First-principles data

amorphous InGaZnO4 (cooled at 3 K/ps), In atom (bonded to 4 O; to 5 O without the defect; 3.42 Å from the defect) at an O vacancy holding two H (charge 0; as two H on metals; the missing O was bonded to 1 In, 1 Ga and 2 Zn; nearest metals Ga at 1.9 Å, Zn at 2.2 Å, In at 2.4 Å, Zn at 2.5 Å and Ga at 3.5 Å); r2SCAN (remark: such values missed their lab check, which had only other elements; a learned potential made the glass); indium-115 quadrupolar coupling C_Q 181 MHz; EFG asymmetry parameter η 0.33
bare β-Si3N4(0001), etch step SF4(g) → 3 F (each on 1 Si) + SF (on 1 N), with the surface's Si-N parted (SF4 breaking its S-F bond), 1.50 nm² cell; r2SCAN+rVV10 (remark: the surface is metastable, as it has a lower form); highest occupied level of the slab relative to the vacuum level before reaction -6.21 eV; pre-reaction lowest unoccupied energy level of the slab with respect to vacuum -3.34 eV; outward supercell dipole with surface-bound products minus that of the starting surface 0.03 e Å
SiFI2(a) → SiI2(a) + F(a) on the Si-terminated (10-12) face of NbSi2; harmonic transition-state theory on RPBE//rev-vdW-DF2 (remark: the surface itself rearranges); log10 of the reverse rate coefficient in s⁻¹ per surface site at 300 °C, for unit coverages of the reacting species 9.1
gaseous phenol, C atom (bonded to H and 2 C; the 2nd highest in binding energy of 3 such; one of 2 alike), single molecule in vacuum; HSE06 ΔSCF on r2SCAN+rVV10 geometries; E_B(C 1s) (E_vac = 0, calibrated to one experimental line) 290.17 eV; ΔE_B(C 1s) relative to C bound to 4 H in CH4(g) -0.67 eV
amorphous SiO2 of low density, one HF molecule, at one cell's lowest site, centred 2.54 Å from the nearest atom of the undisturbed glass, closest contact H to O 1.64 Å; rev-vdW-DF2 on r2SCAN+rVV10 geometries (remark: not checked against measurements; the glass is a bond-switching model); solution energy (relative to the free gas, negative if bound) -0.44 eV
amorphous oxide with a metal composition of In:Ga:Zn = 1:1:4, Zn atom (bonded to 4 O at 1.93 to 2.01 Å) (the lower in coupling of 2 such), defect-free, melt-quenched sample 1; HSE06 on r2SCAN geometries (remark: such values missed their lab check; a learned potential made the glass); C_Q (e²qQ/h) of ⁶⁷Zn -20.0 MHz
gas-phase negative ion formation via e⁻ + TeO2F → TeO2⁻ + F; ωB97M-V//ωB97X-D3(BJ) (remark: not checked against measurements); thermochemical threshold E_th(0 K) 0.27 eV
clean Si(100)-p(2×2) with buckled dimers, N atom (in C2H6N; bonded to 2 C, and to Si of the surface) of reacted Ta(NMe2)5 (split into C6H18N3Ta (on Si) and 2 × C2H6N (on Si)), coverage 0.85 × 10¹⁴ cm⁻²; r2SCAN ΔSCF on r2SCAN+rVV10 geometries (remark: not checked against measurements; other products may be lower); core-level N 1s binding-energy shift (relative to N bonded to 2 C and Ta in gaseous Ta(NMe2)5, the mean over its unlike such atoms) 0.57 eV; initial-state part of the N 1s shift (relative to N bonded to 2 C and Ta in gaseous Ta(NMe2)5, the mean over its unlike such atoms) 1.80 eV; final-state (screening) part of the N 1s shift (relative to N bonded to 2 C and Ta in gaseous Ta(NMe2)5, the mean over its unlike such atoms) -1.23 eV
amorphous HfO2 with 6.7 OH per nm², reaction C6H5S* + H2O → PhSH + OH* at a full inhibitor layer of benzenethiol (bound by PhSH + OH* → C6H5S* + H2O; 4.2 per nm²), 1.19 nm² cell; r2SCAN+rVV10 (remark: this method missed its lab check on layers' densities and losses; a higher saddle may lie on the way; an unconfirmed saddle; one patch of a glass that a learned potential made; the top comes before the co-reactant splits); activation energy from the adsorbed state 1.27 eV; energy of the transition state with respect to the separated reactants 0.15 eV
gas-phase negative ion formation via e⁻ + SF2Cl → SF2⁻ + Cl; ωB97M-V//ωB97X-D3(BJ) (remark: not checked against measurements); thermochemical threshold E_th(0 K) -0.37 eV
native oxide of Co metal (wurtzite CoO(0001) model, 5.7 bridging OH groups per nm²), reaction [C2H3O2]* + Hf(NMe2)4 → NMe2* + [C2H3O2]Hf(NMe2)3* (Hf(NMe2)4 = tetrakis(dimethylamido)hafnium) at a full inhibitor layer of acetic acid (bound by AcOH + OH* → C2H3O2* + H2O; 5.7 per nm²), lateral cell area: 1.40 nm²; r2SCAN+rVV10 (remark: an unconfirmed saddle); reacting Hf···O separation at the transition state 2.10 angstrom; reacting N···Co separation at the transition state 1.94 angstrom; reacting Hf···N separation at the transition state 2.95 angstrom; reacting O···Co separation at the transition state 4.20 angstrom
rock salt Al0.67Sc0.33N with In on 12.5% of the cation sites, stress-free, one quasi-random Al26Sc16In6N48 cell; r2SCAN+rVV10 (remark: the same calculation in HSE06 missed its lab check); calculated band gap (counting any defect levels) 1.92 eV
the reaction CH2C* → CH2* + C* on Si-terminated Mo3Si(110); r2SCAN+rVV10//rev-vdW-DF2 (remark: the same calculation in rev-vdW-DF2 missed its lab check); activation barrier relative to the adsorbed reactant 1.80 eV
gas-phase ion-pair formation e⁻ + NEtMe2 → NMe2⁻ + C2H5⁺ + e⁻, parent molecule: ethyldimethylamine; B2GP-PLYP-D3(BJ)//ωB97X-D3(BJ) (remark: not checked against measurements); thermochemical threshold E_th(0 K) 10.81 eV
the aqueous cleavage of the Si-N bond of Si(NH2)3-NH2 (a cluster model of silicon nitride) by water (helped by HF), 3 further explicit waters, etchant at 1 mol/L, associative path; PBE0-D3(BJ)/SMD//B3LYP-D4 (remark: this method missed its lab check; the change with temperature is unreliable; ωB97M-V's Si-N barriers are far below those from measured etch rates); log10 of the Eyring rate constant per bond (s⁻¹) at 80 °C and 1 M etchant 3.4
Ir (Fm-3m), free-standing (111) slab, 1.33 nm thick,, at 300 K, for charge transport in the [1-21] direction in a slab of 6 atomic planes; r2SCAN (remark: not checked against measurements); G_ball/W 29.9 G₀/nm; ballistic electrical conductance divided by cross-section area 1.74 ×10¹⁵ S/m²; per-area ballistic conductance ratio (G/A)/(G/A)_bulk 0.874; conductivity ratio σ/σ_bulk assuming equal, constant relaxation times 0.690